Formula, Symmetry, Case, Method, Calculated energy band gap [eV]
In3Al3Sb3PAs2, #8, external pressure of 1.5 GPa, PBE0, 1.46
Na2NiTiO4, #10, ε_biax = +0.75% in the (100) plane, hybrid DFT (HSE06), 2.94